formula, system, functional, remark, bonded F–H distance [Å], bonded F–Al distance [Å]
AlN(0001) with a 3:4 ratio of adsorbed F to top-layer Al, "surface F atom (bonded to H and Al; level with the adsorbate-free surface's top heavy atom) beside intact adsorbed HF, θ = 1.00 nm⁻²", r2SCAN+rVV10, "the slab has an unscreened polarization field; partly dissociated, with a bond stretched by over 18%; a bond of the surface opens", 1.14, 1.78